Compound & Symmetry & System & Method & d$_{NN}$(Ni–Sb) at q = 0 [Å] & Δr(Ni) from the lattice site, q = 0 [Å] & d$_{NN}$(Ni–Sb) at q = -1 [Å] & Δr(Ni) from the lattice site, q = -1 [Å] & d$_{NN}$(Ni–Sb) at q = -2 [Å] & Δr(Ni) from the lattice site, q = -2 [Å] \\
\hline
AlSb & F-43m & Ni on Al's site & r2SCAN+rVV10 & 2.53 & 0.09 & 2.51 & 0.10 & 2.48 & 0.03 \\